DFT results

Task: estimate the r2SCAN+rVV10 result for a substrate-free Hf₀.₅Zr₀.₅O₂ film 5 cation layers thick, cut parallel to the (-111) plane of the monoclinic P21/c crystal (ordered in alternate Hf and Zr planes, both in-plane lattice constants strained by -3%, zero adsorbate coverage) (remark: not checked against measurements).
Answer: in-plane stress along the cell's 6.52 Å edge (of the equally strained bulk crystal, positive if tensile) -13.83 GPa, in-plane stress perpendicular to the cell's 6.52 Å edge (of the equally strained bulk crystal, positive if tensile) -15.81 GPa, in-plane shear stress magnitude along the cell's 6.52 Å edge (of the equally strained bulk crystal) 1.90 GPa, surface stress along the cell's 6.52 Å edge (positive if tensile) 3.80 N/m, surface stress perpendicular to the cell's 6.52 Å edge (positive if tensile) 2.93 N/m and magnitude of the shear surface stress along the cell's 6.52 Å edge 0.05 N/m